First-principles data

* WO₈P₂ [Pnma, No. 62]: r²SCAN + SOC valence-band spin splitting 0.00 meV, valence-band spin-splitting constant 0.00 eV Å, conduction-band spin splitting 0.00 meV, k-linear conduction-band spin-splitting coefficient 0.00 eV Å
* Hg₅AgO₆ [P1̄, No. 2]: r²SCAN+rVV10 shifted to the HSE06 gap principal index of refraction at λ = 589 nm with vibration direction 46° from c 2.56, n (λ = 589 nm, E at 40° to b) 2.68, n (λ = 589 nm, E at 50° to b) 3.02
* RhLaSi [P4/nmm, No. 129]: r2SCAN formation energy from the elements -1.00 eV atom⁻¹
* ScCuAs₂O₇ [C2, No. 5]: r2SCAN average Cu Bader charge 0.83 e, average Sc Bader charge 2.18 e, average As Bader charge 2.85 e, average O Bader charge -1.25 e
* Cu₃Fe [P4/mmm, No. 123]: r2SCAN atomic volume 11.6 Å^3/atom
* SrSbF₅ [Pbcm, No. 57]: r2SCAN Pugh ratio (K/G) 2.11, longitudinal wave speed cL 3.94 km/s, shear-wave speed cs 2.13 km/s, mean acoustic wave velocity 2.37 km/s, characteristic Debye temperature Θ 283 K, minimal lattice thermal conductivity (k_min) 0.73 W m-1 K-1
* PdPrSb₂ [P4/nmm, No. 129]: r²SCAN+rVV10 Fermi-level DOS including spin-orbit effects 0.63 per eV per atom
* Sn₄AuRh₃La₂ [P4̄m2, No. 115]: r2SCAN spectral reflectance R(λ) at 450 nm 37 %, spectral reflectance R(λ) at 550 nm 49 %, spectral reflectance R(λ) at 633 nm 48 %, spectral reflectance R(λ) at 650 nm 49 %
* Bi₂FeLa₆ [P6̄2m, No. 189]: r²SCAN+rVV10 worst-axis resistivity scaling figure of merit ρ0 × λ 34.4 ×10⁻¹⁶ Ω m²
* Al₂Ag₂MgLa [P3̄m1, No. 164]: r2SCAN D(EF) 0.57 per eV per atom
* GaPd₈ [I4/mmm, No. 139]: r2SCAN gallium electric field gradient (Vzz) 0.11 ×10²¹ V/m², asymmetry parameter of the electric field gradient at Ga 0.00, modulus of the gallium nuclear quadrupole coupling e²Qq/h 0.440 MHz, highest NQR transition frequency for Ga 0.220 MHz
* Ni₂HoSi₂ [I4/mmm, No. 139]: r2SCAN G-modulus 77.9 GPa, E 199 GPa, negative ratio of transverse to axial strain 0.28, mass per unit volume 7.70 g/cm³, bulk modulus under hydrostatic loading 150 GPa, universal anisotropy factor AU 0.18
* In₇ZnSr₂ [P4̄m2, No. 115]: r2SCAN average Sr Bader charge 1.41 e, average Zn Bader charge -0.23 e, average In Bader charge -0.37 e
* HfPtBa₂O₆ [Fm3̄m, No. 225]: r²SCAN + SOC valence-band spin splitting 0.00 meV, valence-band spin-splitting constant 0.00 eV Å, conduction-band spin splitting 0.00 meV, k-linear conduction-band spin-splitting coefficient 0.00 eV Å
* Sn₆Ni₄La [Fmm2, No. 42]: r2SCAN D(EF) 0.47 per eV per atom
* Fe₅Ta [Cmmm, No. 65]: r2SCAN plasma energy 4.55 eV, r.m.s. Fermi speed 4.48 ×10⁵ m/s, resistivity–mean free path product (ρλ) 11.5 ×10⁻¹⁶ Ω m², ħω_p,min 3.86 eV, highest plasma frequency ωp in any direction 5.11 eV, resistivity scaling figure of merit ρλ for the best axis 9.89 ×10⁻¹⁶ Ω m²
* MoSrSiO₅ [C2/c, No. 15]: r²SCAN+U shifted to the HSE06 gap n (E ∥ c, λ = 589 nm) 0.68, index of refraction for b-polarized light (589 nm) 1.95, refractive index at 589 nm normal to the bc plane 1.95
* SnPbFr [P4/nmm, No. 129]: r2SCAN Fermi-level DOS including spin-orbit effects 0.29 per eV per atom
* ScMoGa [Imma]: r2SCAN Sc 3d partial density of states at the Fermi level per eV per Sc atom 0.76, Mo 4d partial density of states at the Fermi level per eV per Mo atom 0.85, Ga 4s partial density of states at the Fermi level per eV per Ga atom 0.014, Ga 4p partial density of states at the Fermi level per eV per Ga atom 0.15
* NbSc₅ [Cmmm, No. 65]: r2SCAN formation energy from the elements 0.12 eV atom⁻¹
* Mg2ZrPd9 [P4/mmm]: r2SCAN plasma energy 4.34 eV, r.m.s. Fermi speed 3.67 ×10⁵ m/s, resistivity–mean free path product (ρλ) 11.8 ×10⁻¹⁶ Ω m², ħω_p,min 3.39 eV, highest plasma frequency ωp in any direction 4.74 eV, resistivity scaling figure of merit ρλ for the best axis 10.5 ×10⁻¹⁶ Ω m²
* CrScNa₂S₄ [P2/m, No. 10]: HSE06 computed minimum direct band gap 2.56 eV
* AgRuY₂ [P4/mmm, No. 123]: r2SCAN formation energy from the elements -0.40 eV atom⁻¹
* ULa₃O₆Cl₃ [P6₃/m, No. 176]: r2SCAN C11 129 GPa, C12 59.3 GPa, C13 46.4 GPa, C33 192 GPa, C44 39.1 GPa
* InZrPt₂ [P6₃/mmc, No. 194]: r2SCAN Fermi-level DOS including spin-orbit effects 0.52 per eV per atom
* Au₄PtPd₃ [I4/mmm, No. 139]: r2SCAN average Bader volume of Pd 15.0 Å^3, average Bader volume of Pt 17.1 Å^3, average Bader volume of Au 16.9 Å^3
* PdCa₅ [Pmma, No. 51]: r2SCAN bare intraband plasma frequency ħω_p 2.80 eV, minimum unscreened plasma energy over polarizations 2.75 eV, lowest bulk plasmon energy 8.65 eV, plasmonic figure of merit −ε′/ε″ at 633 nm 1.7, fraction of incident sunlight absorbed by an opaque specimen 29 %, VLT (10 nm film) 61 %
* PdCo₂Te₃ [P2₁/m, No. 11]: r²SCAN+rVV10 plasma energy 2.52 eV, r.m.s. Fermi speed 3.25 ×10⁵ m/s, resistivity–mean free path product (ρλ) 27.4 ×10⁻¹⁶ Ω m², ħω_p,min 1.34 eV, highest plasma frequency ωp in any direction 3.31 eV, resistivity scaling figure of merit ρλ for the best axis 16.7 ×10⁻¹⁶ Ω m²
* NiMoZr₂ [P4/mmm, No. 123]: r2SCAN zirconium 4d occupation number per atom 3.1, occupied Zr 4d band center relative to the Fermi level -2.04 eV, molybdenum 4d occupation number per atom 5.4, occupied Mo 4d band center relative to the Fermi level -1.60 eV, nickel 3d occupation number per atom 8.8, occupied Ni 3d band center relative to the Fermi level -2.11 eV
* Ir₂NaRb₃O₉ [P6₃/mmc, No. 194]: r2SCAN Ir-site μ_spin magnitude (incl. SOC) 0.57 Bohr magnetons
* LaTlRb₂Cl₆ [P2₁/c, No. 14]: r²SCAN+rVV10 computed minimum direct band gap 4.50 eV, computed Eg (with SOC) 4.30 eV
* Cu2Co3Mn3O16 [Cm]: r²SCAN+U magnetisation μ0M 0.29 T